Calculated properties

glassy TiSi2O6, reaction Si-O + NH3 → Si-NH2 + H-O of one molecule with one Si-O bond, for a representative 1.6 Å bond between the Si under attack (bound to 4 O) and the leaving-group O (bound to 1 Si and 2 Ti, at 100° and 151° to the bond) | transition-state theory on r²SCAN+rVV10 (remark: not checked against measurements; a learned potential made the glass; other bonds change too; the search is unsure in glasses with a metal; the attacked bond doesn't fully break; includes a lasting rearrangement of the glass; no tunnelling or back reaction) | log10 per-bond rate (s⁻¹, equilibrated with 1 bar of gas, 400 °C) -8.1 | log10 per-bond rate (s⁻¹, equilibrated with 1 bar of gas, 900 °C) -2.6
glassy ZnSnO3, reaction Zn-O + NH3 → Zn-NH2 + H-O of one molecule with one Zn-O bond, at one 1.92 Å bond between the attacked Zn (bonded to 4 O) and the leaving O (bonded to 2 Zn and 1 Sn, at 123° and 125° to the bond), selected for its low transition state | transition-state theory on r²SCAN+rVV10 (remark: not checked against measurements; a learned potential made the glass; other bonds change too; may be several orders of magnitude too high; the search is unsure in glasses with a metal; rough, as the saddle's unstable mode wasn't resolved; the attacked bond doesn't fully break; no tunnelling or back reaction) | log10 per-bond rate (s⁻¹, equilibrated with 1 bar of gas, 25 °C) -11.5
glassy InGaZnO4, reaction Ga-O + NH3 → Ga-NH2 + H-O of one molecule with one Ga-O bond, for a representative 1.84 Å bond between the Ga under attack (bound to 4 O) and the leaving-group O (bound to 2 Ga and 1 Zn, at 118° and 122° to the bond) | transition-state theory on r²SCAN+rVV10 (remark: not checked against measurements; a learned potential made the glass; other bonds change too; may be several orders of magnitude too high; the search is unsure in glasses with a metal; rough, as the saddle's unstable mode wasn't resolved; the attacked bond doesn't fully break; no tunnelling or back reaction) | log10 per-bond rate (s⁻¹, equilibrated with 1 bar of gas, 25 °C) -30.9
glassy LaAlO3, reaction Al-O + CH3OH → Al-OCH3 + H-O of one molecule with one Al-O bond, one typical site, d(Al–O) = 1.81 Å, ∠Al–O–X = 94°, 97° and 158° to this bond, attacked Al coordination 4 O, leaving O coordination 2 Al + 2 La | transition-state theory on r²SCAN+rVV10 (remark: not checked against measurements; a learned potential made the glass; other bonds change too; the search is unsure in glasses with a metal; rough, as the saddle's unstable mode wasn't resolved; the attacked bond doesn't fully break; no tunnelling or back reaction) | log10 per-bond rate (s⁻¹, equilibrated with 1 bar of gas, 400 °C) -19.9 | log10 per-bond rate (s⁻¹, equilibrated with 1 bar of gas, 900 °C) -10.2